compound  case  functional  remark  result
gaseous Cu(NMe2)2  name: bis(dimethylamido)copper  binary-encounter-Bethe (BEB) theory on G0W0 levels//ωB97X-D3(BJ)  not checked against measurements  σ_max (total electron-impact ionization) 21.6 Å²; electron energy at the ionization cross section maximum 79 eV
near-interface interstitial O atom in the Al₂O₃-on-GaN(0001) stack  5.1 Å into the amorphous Al2O3 from interface 2, the N face, (000-1), of GaN against Al2O3, bonded to 2 Al + 1 O at charge 0, bonded to 3 Al at charge -2, Fermi level at the VBM of GaN, against O2 molecules  r2SCAN  one site in one model; not checked against measurements  formation energy of the defect with charge q = 0 0.50 eV; formation energy of the defect with charge q = -2 1.60 eV
Pt at the (11-22)[1-100] symmetric tilt grain boundary in hcp Ru  one solute atom per 0.95 nm²  PBEsol  only its sign in r2SCAN was checked against measurements  change in Griffith work of interfacial separation per solute atom (Rice-Wang, negative if embrittling), solute at the energetically preferred site on either fracture surface -0.70 eV
amorphous Ta₂O₅ with 4.7×10¹⁴ OH/cm²  reaction O-H* + O-AlMe2* → (O)2AlMe* + CH4 (later ligand exchange; following O-H* + AlMe3 → O-AlMe2* + CH4; the grafted Al is bonded to one O and one OH of the surface), periodic surface cell, 1.27 nm²  transition-state theory on rev-vdW-DF2//r2SCAN+rVV10  r2SCAN+rVV10 missed its lab check on barriers; one patch of a glass that a learned potential made  common logarithm of the reaction rate constant over the barrier (s⁻¹) at T = 100 °C 0.5; common logarithm of the reaction rate constant over the barrier (s⁻¹) at T = 200 °C 3.0; common logarithm of the reaction rate constant over the barrier (s⁻¹) at T = 300 °C 4.6; common logarithm of the reaction rate constant over the barrier (s⁻¹) at T = 400 °C 5.7